Within LAK on r²SCAN geometries, an O atom (bonded to 2 In and 1 Ga; 3.70 Å from the defect) at interstitial H (charge +1; as a hydroxyl; nearest metals Ga at 2.4 Å, Zn at 2.4 Å, In at 3.1 Å, Ga at 3.3 Å and Ga at 3.3 Å) in amorphous InGaZnO4 of low density (5.24 g/cm³) (remark: such values missed their lab check; a learned potential made the glass) is found to have a ¹⁷O quadrupolar coupling constant C_Q of 4.58 MHz.